Calculated properties

OTi in P6̄2m, hexagonal, -1.6% biaxial strain in the (10-10) plane by DFT (PBEsol) → density of states within about 0.2 eV of the Fermi energy 0.142 states/eV per atom, E_strain 7.802 meV/atom, average in-plane stress (tensile positive) -7.895 GPa
TiP-type AsZr, +5.4% shear strain between [11-20] and [0001] by SCAN+rVV10 → density of states within about 0.2 eV of the Fermi energy 0.306 states/eV per atom, E_strain 21.68 meV/atom, stress in shear 6.334 GPa
ordered K₀.₅Li₀.₅BeSb in P3̄m1, trigonal, on the lattice of KLiBe2As2 by DFT-LDA → density of states within about 0.2 eV of the Fermi energy 0.096 states/eV per atom
PdPt₃Si₂ in Cm, monoclinic by vdW-DF-cx → density of states within about 0.2 eV of the Fermi energy 0.471 states/eV per atom
Cu₃PSe₄ in P4̄3m, cubic by HSE06 hybrid DFT → density of states within about 0.2 eV of the Fermi energy 0.128 states/eV per atom
NbRuIrCo in Pmmm, at 3 GPa by SCAN → density of states within about 0.2 eV of the Fermi energy 0.750 states/eV per atom, average v_F 4.267 10⁵ m/s
Au₂CuNiSn₂ in Immm, orthorhombic, +2.25% uniaxial strain along [001], other dimensions held by DFT (PBEsol) → density of states within about 0.2 eV of the Fermi energy 0.439 states/eV per atom, E_strain 5.304 meV/atom, uniaxial tensile stress (negative in compression) 4.178 GPa
AgPt₂Zn in P4/mmm, tetragonal by AM05 → density of states within about 0.2 eV of the Fermi energy 0.330 states/eV per atom
B₂V in R3̄m, rhombohedral, on the lattice of CrB2 by HSE12s+SOC → density of states within about 0.2 eV of the Fermi energy 0.098 states/eV per atom
Hf3NbCN3 in Pm-3m by OFR2 → density of states within about 0.2 eV of the Fermi energy 0.332 states/eV per atom
AlBaIn in I4/mmm, tetragonal by WC → density of states within about 0.2 eV of the Fermi energy 0.590 states/eV per atom
LuMgY in I4mm, tetragonal, on the lattice of MgLaY by HSE06 hybrid DFT (remark: doubtful: the average over energy may be far from the value at the Fermi level itself, and can even change the other way) → density of states within about 0.2 eV of the Fermi energy 0.952 states/eV per atom
Ga2Al3PBi4 in R3m, on the lattice of Ga2Al3PSb4 by HSE06 hybrid DFT → density of states within about 0.2 eV of the Fermi energy 0.022 states/eV per atom
A15 PbV₃ by HSE06 hybrid DFT → density of states within about 0.2 eV of the Fermi energy 0.701 states/eV per atom
ordered Ba₂As₀.₅P₀.₅ in P4/mmm, tetragonal by DFT-LDA → density of states within about 0.2 eV of the Fermi energy 0.877 states/eV per atom
Ti₄Zn₃ in P6/mmm, hexagonal by r2SCAN+D3(BJ) → density of states within about 0.2 eV of the Fermi energy 1.139 states/eV per atom
MoNi₅ in Cmmm, orthorhombic, at 8 GPa by DFT (PBEsol) → density of states within about 0.2 eV of the Fermi energy 0.880 states/eV per atom
HgSeSn in Cmme, orthorhombic, -2% biaxial strain in the (001) plane by DFT-LDA → density of states within about 0.2 eV of the Fermi energy 0.169 states/eV per atom, E_strain 9.366 meV/atom, average in-plane stress (tensile positive) -3.131 GPa
MoP₂ in Cmc2₁, orthorhombic, -1% uniaxial strain along [100] by DFT-LDA → density of states within about 0.2 eV of the Fermi energy 0.170 states/eV per atom
Rh3CuTi4 in P4/mmm by MS1 → density of states within about 0.2 eV of the Fermi energy 1.016 states/eV per atom
F₂K in I4/mmm, tetragonal by DFT-LDA → density of states within about 0.2 eV of the Fermi energy 1.538 states/eV per atom, average v_F 0.783 10⁵ m/s
In₂Pb in C2/m, monoclinic by optB86b-vdW → density of states within about 0.2 eV of the Fermi energy 0.438 states/eV per atom
W in Pm-3n, +0.75% biaxial strain in the (001) plane by r2SCAN meta-GGA → density of states within about 0.2 eV of the Fermi energy 0.290 states/eV per atom, E_strain 4.018 meV/atom, average in-plane stress (tensile positive) 5.186 GPa
CdTe in P6₃/mmc, hexagonal by DFT-LDA → density of states within about 0.2 eV of the Fermi energy 0.255 states/eV per atom, average v_F 5.017 10⁵ m/s